Computed values

* PdIr3Y2Si4 (P-4m2): DFT-r2SCAN nearest neighbours (Ir–Si) 2.35 Å, nearest neighbours (Pd–Si) 2.45 Å, nearest neighbours (Y–Ir) 3.12 Å
* Zn5Pt3Sr2 (Ibam): DFT-r2SCAN mean Bader basin volume (Sr) 18.2 Å³, mean Bader basin volume (Pt) 26.6 Å³, mean Bader basin volume (Zn) 15.8 Å³
* alpha-copper(II) molybdate: r2SCAN shifted to the HSE06 gap refractive index at 589 nm (at 41° from b) 1.98, refractive index at 589 nm (at 35° from c) 2.03, refractive index at 589 nm (at 35° from a) 2.06
* SnNaP (P63mc): r2SCAN+rVV10 shifted to the HSE06 gap computed onset above band gap 0.86 eV, onset of direct absorption at 10 per μm 2.47 eV, direct absorption at 589 nm 2.5 per μm, efficiency of an ideal solar cell 0.5 μm thick by direct absorption 11.3 %